Computed values

Task: estimate the r²SCAN result for Ag3RhF6 (space group C2/m).
Answer: total magnetic moment per atom 0.00 μB/atom

Q: What does r²SCAN give for Cs2Ba2HfNb2O10 (space group I4/mmm)?
A: The total magnetic moment per atom is 0.00 μB/atom.

Task: estimate the r²SCAN result for LaNi2GeSb (space group P4/nmm).
Answer: total magnetic moment per atom 0.00 μB/atom

Q: What does r²SCAN give for Ti4VN5 (space group I4/m)?
A: The total magnetic moment per atom is 0.00 μB/atom.

Task: estimate the r²SCAN+rVV10 result for Ba2Sr6LaAsS8 (space group P42/mnm).
Answer: total magnetic moment per atom 0.00 μB/atom

Q: What does r²SCAN+rVV10 give for KSr2YPtZn3 (space group P-6m2) (remark: the magnetic order is undecided)?
A: The total magnetic moment per atom is 0.03 μB/atom.

Task: estimate the r²SCAN result for Sr5NiPd2Zn2 (space group Cmc21).
Answer: total magnetic moment per atom 0.00 μB/atom

Task: estimate the r²SCAN result for MoAl2 (space group Immm).
Answer: total magnetic moment per atom 0.00 μB/atom

Q: What does r²SCAN give for La2CuNiO6 (space group C2/m)?
A: The total magnetic moment per atom is 0.10 μB/atom.

Q: What does r²SCAN give for MgTiOsIr (space group F-43m)?
A: The total magnetic moment per atom is 0.00 μB/atom.

Q: What does r²SCAN give for AgCu2TaTe2S2 (space group P222)?
A: The total magnetic moment per atom is 0.00 μB/atom.

Task: estimate the r²SCAN result for Ta3Fe4AlSb2 (space group Imm2).
Answer: total magnetic moment per atom 0.00 μB/atom